Computed values

crystal; space group; system; measured; theory; remark; computed E_gap [eV]
L12 Pt3Sn; Pm-3m; -1% biaxial strain in the (001) plane; -; PBEsol+SOC; -; 0.00
Mg₂SrP₂O₈; #148; in the unit cell of BaMg₂P₂O₈; -; DFT (LDA); -; 5.03
COTe; R3m; -; -; LDA+SOC; -; 2.77
Pb₂Ge₂STe₃; #160; ε_biax = +2.4% in the (0001) plane; -; RS-DDH; -; 1.01
AuTa; #129; uniaxial [100] strain of -2.4%; -; DFT-HSE06; -; 0.00
CrRh4; I4/m; -0.5% uniaxial strain along [100]; -; DFT-PBEsol; -; 0.00
Al₅In₂P₃Sb₄; #160; -; -; DFT-HSE06; -; 0.47
Mg3MoW2Rh6; Cmmm; -; -; DFT-r2SCAN; -; 0.00
SnCa₃Sr₃S₈; #166; -; -; DFT-HSE06; -; 2.11
AlKSeTe; #24; -; -; PBEsol+D3(BJ); doubtful: it relaxed to a cell whose proportions differ from the given one's by over 8%; 2.31
Ta2WTi2C5; P3m1; -; -; rSCAN; -; 0.00
TaGeSe₂; #187; -; -; DFT-r2SCAN; -; 0.00
Pb7Sn3; C2/m; +1% biaxial strain in the (001) plane; -; DFT-PBEsol; -; 0.00
HgCd4STe4; R3m; -0.8% biaxial strain in the (0001) plane; -; DFT-HSE06; -; 0.69
niobium(IV) carbide (NbC); #63; -; NbC (NaCl type, Fm-3m): band gap 0 eV (a metal, no gap); r2SCAN+SOC; -; 0.00
In₂Sb₂TeS₃Se₂; #6; -; -; HSE06+D3(BJ); -; 1.19
Cs₂S₂O₅; #1; -; -; DFT-HSE06; -; 5.24
Al₂BAs₃; #119; under 4 GPa; -; r2SCANh; -; 1.57
RuW; #51; in the unit cell of WPt; unstrained RuW (phase not stated): band gap 0 eV (a metal, no gap); HSEsol+SOC; -; 0.00
RhAl; #141; in the unit cell of AlCu; -; SCAN; -; 0.00
VIr; I41/amd; on the lattice of TaIr; -; DFT-HSE06; -; 0.00
delta-Al₃Ni₂; #164; -; -; WC; -; 0.00
AlPO₂S₂; #1; -; -; DFT-PBEsol; -; 3.20
In₄NAs₃; #25; -; -; HSE03+SOC; -; 0.00